Simulation summary

Task: estimate the PBEsol result for Pd3In2As (Cmc21).
Answer: energy of formation -0.46 eV per atom

Task: estimate the B3LYP result for selenium replacing oxygen (site 2 of 4) in Ga2GeO5 (#58) (1 in 20).
Answer: calculated widest gap near the Fermi level 3.496 eV and calculated gap between filled and empty levels 3.496 eV